DFT results

Formula, Symmetry, System, Method, Result
SiO(SeO3), Pna21, (010) surface, r2SCAN+rVV10, surface formation energy 0.56 J/m^2
B2OS2, "Cmc2_1, #36", "temperature: 300, grain: 20", r2SCAN, "lattice thermal conductivity along the most conductive direction at 300 K (BTE, r2SCAN) 37.37 W m⁻¹ K⁻¹; lattice contribution to the thermal conductivity at 300 K (directional average, single isotope per element, r2SCAN + BTE) 35.49 W m⁻¹ K⁻¹; four-phonon scattering fraction for heat-carrying modes at 300 K from the Boltzmann transport equation with r2SCAN 1.8 %; phonon mean free path at 50% cumulative lattice thermal conductivity at 300 K (BTE, r2SCAN) 88.3 nm; r2SCAN phonon thermal conductivity in the a direction at 300 K from Boltzmann transport theory 37.37 W m⁻¹ K⁻¹; r2SCAN lattice thermal conductivity κL in the b direction at 300 K from the phonon Boltzmann equation 30.96 W m⁻¹ K⁻¹"
GaInCdGeN4, "Pc, #7", -, r2SCAN, theoretical density 6.69 g/cc; energy above the convex hull of competing phases 16 meV/atom; cohesive energy 3.89 eV per atom
Tl2Ta3O9TeF3, "P2_13, #198", -, HSE06, calculated band-gap energy 5.56 eV
Rb12Th6Se19, Cm, -, r2SCAN+rVV10, theoretical density 5.08 g/cc; energy above the convex hull of competing phases 31 meV/atom; cohesive energy 4.44 eV per atom
sodium holmium tetrafluoride (NaHoF4), "P4/nbm, #125", -, r2SCAN0, optical permittivity ε_opt 2.06; lowest optical phonon frequency ω_opt(Γ) 77 cm⁻¹; wavenumber of the highest vibrational mode at the Brillouin zone center with TO–LO splitting 488 cm⁻¹
beta-divanadium nitride (21-31) surface, -, -, r2SCAN, work function Φ 3.80 eV
Sn4CaTe5, "Cmmm, #65", -, r2SCAN+rVV10, formation energy per atom -0.57 eV per atom